{"formula": "N_O in amorphous In-Ga-Zn-O (In:Ga:Zn = 3:1:1)", "case": "at an O site originally bonded to Zn at 2.07 Å, In at 2.12 Å, In at 2.16 Å, In at 2.22 Å", "xc": "HSE06", "remark": "a learned potential made the glass; not checked against measurements, and a related check on crystals missed; the RPA puts such levels lower in energy; one site in one model", "Ec − ε(1+/1-) [eV]": 0.83}